crystal & symmetry & case & theory & remark & result \\
\hline
ordered PbS0.5Se0.5 & P4/mmm & -1.2% biaxial strain in the (001) plane & DFT-PBE & - & ΔE vs. the undeformed cell 3.587 meV per atom; direction-averaged in-plane stress σip (positive for tension) -1.684 GPa \\
ordered Ge0.5Si2.5N4 & R-3m & +0.75% biaxial strain in the (0001) plane & PET-OMat-S+D3(BJ) (machine-learned potential) & - & ΔE vs. the undeformed cell 2.236 meV per atom; direction-averaged in-plane stress σip (positive for tension) 5.513 GPa \\
Al4SnZnO8 & C2/m & -0.75% biaxial strain in the (001) plane & DFT-PBEsol & - & ΔE vs. the undeformed cell 1.160 meV per atom; direction-averaged in-plane stress σip (positive for tension) -2.131 GPa \\
ordered TiS1.5Se0.5 & - & 2D form, -1% uniaxial strain along a shortest lattice vector & MACE-MPA-0 (machine-learned potential) & - & ΔE vs. the undeformed cell 0.685 meV per atom; in-plane uniaxial stress (+ tensile, − compressive) -0.654 N/m \\
germanium telluride (GeTe) & - & 2D form, -1% biaxial strain in its plane & DFT-PBEsol & - & ΔE vs. the undeformed cell 2.176 meV per atom; mean in-plane 2D stress (positive = tensile) -0.721 N/m \\
ordered CdSe0.5Te0.5 & P3m1 & -3% uniaxial strain along [1-100] & PET-OMAD-S (machine-learned potential) & - & ΔE vs. the undeformed cell 3.199 meV per atom; applied uniaxial stress (σ > 0 for tension) -1.084 GPa \\
ordered NiGe0.5Si0.5 & Pmc2_1 & +3% biaxial strain in the (010) plane, other dimensions held & DFT-PBEsol & doubtful & ΔE vs. the undeformed cell 25.68 meV per atom \\
Co2AuCu3Sn6 & P312 & +3.6% uniaxial strain along [11-20] & DFT-PBEsol & doubtful & ΔE vs. the undeformed cell 7.050 meV per atom \\
NaCl-type lanthanum nitride & - & +3% biaxial strain in the (001) plane & DFT-r2SCAN & - & ΔE vs. the undeformed cell 21.93 meV per atom; direction-averaged in-plane stress σip (positive for tension) 5.959 GPa \\
GeBi2Sb2Te7 & P3m1 & +2% biaxial strain in the (0001) plane & rev-vdW-DF2 & - & ΔE vs. the undeformed cell 5.212 meV per atom; direction-averaged in-plane stress σip (positive for tension) 1.265 GPa \\
MoO3 & - & sheet, +0.5% biaxial strain in its plane & DFT-PBEsol & - & ΔE vs. the undeformed cell 0.272 meV per atom; mean in-plane 2D stress (positive = tensile) 0.849 N/m \\
SnTi2Ba3O9 & Cmmm & +1.5% biaxial strain in the (010) plane, other dimensions held & DFT-PBEsol & - & ΔE vs. the undeformed cell 6.742 meV per atom; direction-averaged in-plane stress σip (positive for tension) 5.715 GPa \\